First-principles data

According to r²SCAN+rVV10, PdAu₂InBi in P3m1 has a formation energy of -0.01 eV/atom.
At the optB86b-vdW level, PbZrO₃ (lead zirconate) in P4mm (in the unit cell of PbSnO₃) shows an electron effective mass of 0.31 m_e.
According to MACE-MPA-0 (machine-learned potential), Pt4Ni2Pd3 in Immm has a volume of 14.6 Å³/atom.
According to PET-OMat-S+D3(BJ) (machine-learned potential), MgZnHg4S6 in Cm (remark: without LO-TO splitting) has a highest zone-center phonon of 355 cm-1.
At the GAM level, W₂Co₃Al₃ in P4mm shows a density of states within about 0.2 eV of the Fermi level of 1.024 states/eV per atom.
According to PBEsol, Sc₂MnNi₃ in Cmmm has a computed band gap of 0.00 eV.
According to PBEsol, Ru₃Ag₂NiAl₂ in P4/mmm (in the unit cell of Ru₃Ir₂NiAl₂) has a magnetic moment of 0.19 μB/atom.
According to AM05, TaTiPt₁₀ in C2/m has a computed band gap of 0.00 eV.
According to SOGGA, TaAs in I41md has a volume of 16.9 Å³/atom.
According to PBEsol, Sn5STe4 in R3m (+1% biaxial strain in the (11-20) plane) has a lattice constant a of 4.403 Å, a lattice constant c of 53.69 Å, a density of 6.328 g/cm³, a mean distance to the nearest neighbour of 2.991 Å, a shortest distance from Sn to its first shell of neighbours of 2.783 Å and a longest distance from Sn to its first shell of neighbours of 3.292 Å.
According to PBEsol, FeCoNi4 in C2/m (on the lattice of FePdNi4) has a magnetic moment of 1.13 μB/atom.
According to r2SCAN, NbWIrCu in Pmm2 has a density of states within about 0.2 eV of the Fermi level of 0.588 states/eV per atom and a mean Fermi velocity of 4.454 10⁵ m/s.
According to r2SCAN, Pd₆CoSi₇ in P4/mmm (in the unit cell of Ni₆CoSi₇) has a density of states within about 0.4 eV of the Fermi level of 0.261 states/eV per atom.
According to HSE06, LaPdGaSi in Cmcm (remark: without LO-TO splitting) has a highest zone-center phonon of 311 cm-1.
At the HSE06+D3 level, C₆H₃I₃ in P2₁2₁2₁ (at 3 gigapascals) (remark: without LO-TO splitting) shows a highest zone-center phonon of 3214 cm-1.
According to HSE06+D3(BJ), Zr₃NbSe₈ in P6̄m2 has a density of states within about 0.4 eV of the Fermi level of 0.236 states/eV per atom.
According to PET-OMat-S (machine-learned potential), VFeCoSi in P4₂22 (remark: without LO-TO splitting) has a highest zone-center phonon of 390 cm-1.
According to PET-OMAD-S (machine-learned potential), ordered Ba₀.₅Sr₀.₅Zr₀.₅Ti₀.₅O₃ in F4̄3m (+4.5% uniaxial strain parallel to [001]) has an energy relative to the unstrained cell of 19.31 meV/atom and a uniaxial stress, positive in tension of 9.804 GPa.
At the r²SCAN+D3(BJ) level, Zr2VS4Te2 in Cm shows a shortest distance from S to its first shell of neighbours of 2.372 Å and a longest distance from S to its first shell of neighbours of 2.565 Å.
According to MACE-MPA-0 (machine-learned potential), CaIrCoSi₂ in F222 (F222 ordered phase) has a bulk modulus of 114 GPa.
At the MS-B86bl level, Be₃Hg₃SeTe₅ in P3m1 (-1% uniaxial strain parallel to [0001]) shows a computed band gap of 0.00 eV.
According to PET-MAD-S 1.6 (machine-learned potential), CaSiF₆ (calcium hexafluorosilicate) in R3̄ has an elastic constant C44 of 35.53 GPa, a Poisson's ratio (Hill average) of 0.011, a longitudinal speed of sound in a polycrystal of 3.754 km/s, a transverse speed of sound in a polycrystal of 2.640 km/s and an elastic Debye temperature of 359.6 K.
At the PBEsol level, MoPt3 in Pm-3m (+1.5% biaxial strain in the (001) plane, other dimensions held) shows a density of states within about 0.2 eV of the Fermi level of 1.058 states/eV per atom, a spin polarisation near the Fermi level of 25.71 %, a largest spin moment on one atom of 1.341 μB, an energy relative to the unstrained cell of 11.83 meV/atom and a mean in-plane stress, positive in tension of 8.478 GPa.
According to r2SCAN, SnGe5N8 in F-43m (on the lattice of SnSi5N8) has an electron effective mass of 0.40 m_e.